Calculated properties

CoNi4Al5 (space group #123), (110) facet, 4.0 Å thick layer by GGA-PBEsol -> mean NN distance 2.456 angstrom, extent of the slab's atomic coordinates along the surface normal 2.226 angstrom, minimum interatomic distance 2.450 angstrom
NaCl-type SnSe, (001) facet, 15.1 Å thick layer by GGA-PBE -> mean NN distance 2.878 angstrom, extent of the slab's atomic coordinates along the surface normal 11.96 angstrom, minimum interatomic distance 2.829 angstrom
PdAu (space group #129), (110) facet, 6.1 Å thick layer by GGA-PBE -> mean NN distance 2.805 angstrom, extent of the slab's atomic coordinates along the surface normal 4.108 angstrom, minimum interatomic distance 2.762 angstrom
1T-HfS2, sheet, 3-layer stack by r2SCAN+D3(BJ) -> mean NN distance 2.535 angstrom, thickness between the outermost atoms 14.63 angstrom, mean interlayer distance 5.882 angstrom
2H-CuScO2 (space group P63/mmc), (11-20) surface, 4.8 Å film by GGA-PBEsol -> mean NN distance 1.871 angstrom, extent of the slab's atomic coordinates along the surface normal 3.072 angstrom, minimum interatomic distance 1.814 angstrom
SrCu2Ga (space group #166), (11-20) facet, 6.3 Å thick layer by GGA-PBEsol -> mean NN distance 2.587 angstrom, extent of the slab's atomic coordinates along the surface normal 4.460 angstrom, minimum interatomic distance 2.416 angstrom
AsPTe3 (space group #12), sheet, 3-layer stack by r2SCAN+D3(BJ) -> mean NN distance 2.645 angstrom, thickness between the outermost atoms 20.66 angstrom, mean interlayer distance 7.255 angstrom
Al2NP (space group #115), (100) facet, 8.9 Å thick layer by r2SCAN meta-GGA -> mean NN distance 2.028 angstrom, extent of the slab's atomic coordinates along the surface normal 7.840 angstrom, minimum interatomic distance 1.870 angstrom
Ta2O5 (space group Cmmm), (010) surface, 19.5 Å film by GGA-PBEsol -> mean NN distance 1.932 angstrom, extent of the slab's atomic coordinates along the surface normal 17.52 angstrom, minimum interatomic distance 1.881 angstrom
Ti3CrN4 (space group C2/m), (010) surface, 5.9 Å film by GGA-PBEsol -> mean NN distance 1.966 angstrom, extent of the slab's atomic coordinates along the surface normal 4.412 angstrom, minimum interatomic distance 1.922 angstrom
B20 PtAl (space group #198), (001) facet, 4.9 Å thick layer by GGA-PBE -> mean NN distance 2.522 angstrom, extent of the slab's atomic coordinates along the surface normal 3.119 angstrom, minimum interatomic distance 2.500 angstrom
B19 WIr (space group Pmma), (001) surface, 14.6 Å film by GGA-PBE -> mean NN distance 2.720 angstrom, extent of the slab's atomic coordinates along the surface normal 12.66 angstrom, minimum interatomic distance 2.697 angstrom
ordered GeS0.5Se0.5 (space group #26), sheet, layer number N = 1 by rev-vdW-DF2 -> mean NN distance 2.469 angstrom, thickness between the outermost atoms 2.503 angstrom, length of lattice vector a 3.841 angstrom, lattice parameter b 4.249 angstrom
ordered W0.4Mo0.6 (space group #12), (100) facet, 6.5 Å thick layer by GGA-PBE -> mean NN distance 2.626 angstrom, extent of the slab's atomic coordinates along the surface normal 4.880 angstrom, minimum interatomic distance 2.581 angstrom
TiO2 (space group #62), (001) facet, 13.5 Å thick layer by GGA-PBEsol -> mean NN distance 1.836 angstrom, extent of the slab's atomic coordinates along the surface normal 12.28 angstrom, minimum interatomic distance 1.776 angstrom
CuPt-ordered GaAs0.5Sb0.5 (space group #160), (11-20) facet, 8.3 Å thick layer by GGA-PBEsol -> mean NN distance 2.493 angstrom, extent of the slab's atomic coordinates along the surface normal 7.195 angstrom, minimum interatomic distance 2.436 angstrom
In4NP2As (space group #160), (11-20) facet, 4.1 Å thick layer by GGA-PBE -> mean NN distance 2.371 angstrom, extent of the slab's atomic coordinates along the surface normal 2.921 angstrom, minimum interatomic distance 2.083 angstrom
Rb2LiRhCl6 (space group P-3m1), (10-10) surface, 17.9 Å film by GGA-PBEsol -> mean NN distance 2.557 angstrom, extent of the slab's atomic coordinates along the surface normal 15.84 angstrom, minimum interatomic distance 2.342 angstrom
r-BN (space group #160), sheet, 3-layer stack by rev-vdW-DF2 -> mean NN distance 1.449 angstrom, thickness between the outermost atoms 6.548 angstrom, mean interlayer distance 3.273 angstrom
HfSe, (11-20) film, thickness ~9 Å, O replacing the outermost Se atoms by GGA-PBEsol -> mean NN distance 2.389 angstrom, thickness between the outermost atoms 8.571 angstrom, distance from a substituent to the closest unsubstituted atom of the slab 1.980 angstrom
AlCl3 (space group #12), sheet, 3-layer stack by r2SCAN+D3(BJ) -> mean NN distance 2.322 angstrom, thickness between the outermost atoms 14.37 angstrom, mean interlayer distance 5.861 angstrom
CoFe (space group #187), (11-20) facet, 5.0 Å thick layer by GGA-PBE -> mean NN distance 2.396 angstrom, extent of the slab's atomic coordinates along the surface normal 3.645 angstrom, minimum interatomic distance 2.374 angstrom
B2 MgAu (space group #221), (110) facet, 16.1 Å thick layer by GGA-PBEsol -> mean NN distance 2.805 angstrom, extent of the slab's atomic coordinates along the surface normal 13.97 angstrom, minimum interatomic distance 2.764 angstrom
Ga2Al3As2Sb3 (space group #8), (010) facet, 4.3 Å thick layer by GGA-PBE -> mean NN distance 2.521 angstrom, extent of the slab's atomic coordinates along the surface normal 3.043 angstrom, minimum interatomic distance 2.427 angstrom